r2SCAN meta-GGA predicts that Sc4CuZn2Al in R-3m has a shear modulus of 48.0 GPa, a Young's modulus of 121 GPa, a Poisson ratio of 0.26, a density of 4.55 g/cm³, a hydrostatic bulk modulus of 84.7 GPa and a universal anisotropy index of 1.4.

r2SCAN meta-GGA gives Ti4N5 in I4/m a shear modulus of 168 GPa, a Young's modulus of 408 GPa, a Poisson ratio of 0.21, a density of 4.74 g/cm³, a hydrostatic bulk modulus of 232 GPa and a universal anisotropy index of 0.12.

r2SCAN meta-GGA predicts that YZr2Ru3 in P4/mmm has a shear modulus of 76.6 GPa, a Young's modulus of 199 GPa, a Poisson ratio of 0.30, a density of 8.80 g/cm³, a hydrostatic bulk modulus of 164 GPa and a universal anisotropy index of 0.50.

r2SCAN meta-GGA predicts that Mg4Sb2O9 in P-1 has a shear modulus of 84.2 GPa, a Young's modulus of 213 GPa, a Poisson ratio of 0.26, a density of 4.94 g/cm³, a hydrostatic bulk modulus of 150 GPa and a universal anisotropy index of 0.20.

r2SCAN meta-GGA gives TaMnNi6 in P4/mmm a shear modulus of 101 GPa, a Young's modulus of 262 GPa, a Poisson ratio of 0.29, a density of 10.5 g/cm³, a hydrostatic bulk modulus of 210 GPa and a universal anisotropy index of 0.77.

r2SCAN meta-GGA gives MnNi3Ga in C2/c a shear modulus of 60.5 GPa, a Young's modulus of 163 GPa, a Poisson ratio of 0.34, a density of 8.61 g/cm³, a hydrostatic bulk modulus of 174 GPa and a universal anisotropy index of 5.4.

r2SCAN meta-GGA gives UAsP in P4/nmm a shear modulus of 64.3 GPa, a Young's modulus of 155 GPa, a Poisson ratio of 0.21, a density of 9.22 g/cm³, a hydrostatic bulk modulus of 86.4 GPa and a universal anisotropy index of 0.25.

r2SCAN+rVV10 gives YbAuBi in P63mc a shear modulus of 18.7 GPa, a Young's modulus of 51.0 GPa, a Poisson ratio of 0.37, a density of 12.7 g/cm³, a hydrostatic bulk modulus of 59.8 GPa and a universal anisotropy index of 2.3.